Simulation summary

gaseous GeMe2(vinyl)⁺, singlet, cation of: dimethyl(vinyl)germanium by ωB97X-D3(BJ) → shortest Ge-C distance (center to ligand) 1.879 Å, longest Ge-C distance (center to ligand) 1.907 Å, smallest C-Ge-C angle 119 degrees, largest C-Ge-C angle 121 degrees
gaseous Ge(allyl)Cl3, name: (allyl)trichlorogermane by ωB97X-D3(BJ) → shortest Ge-C distance (center to ligand) 1.937 Å, longest Ge-C distance (center to ligand) 3.724 Å, Ge-Cl distance (center to ligand) 2.129 Å, Cl-Ge-Cl angle 108 degrees, smallest Cl-Ge-allyl angle 93 degrees, largest Cl-Ge-allyl angle 137 degrees
gaseous GeMe3(acac), name: (acetylacetonato)trimethylgermane by ωB97X-D3(BJ) → shortest Ge-C distance (center to ligand) 1.936 Å, longest Ge-C distance (center to ligand) 1.952 Å, shortest Ge-O distance (center to ligand) 1.847 Å, longest Ge-O distance (center to ligand) 2.733 Å, smallest C-Ge-C angle 109 degrees, largest C-Ge-C angle 119 degrees
gaseous Ge(allyl)Cl3⁻, doublet, anion of: (allyl)trichlorogermane by ωB97X-D3(BJ) → shortest Ge-C distance (center to ligand) 1.989 Å, longest Ge-C distance (center to ligand) 3.798 Å, shortest Ge-Cl distance (center to ligand) 2.231 Å, longest Ge-Cl distance (center to ligand) 2.390 Å, smallest Cl-Ge-Cl angle 101 degrees, largest Cl-Ge-Cl angle 153 degrees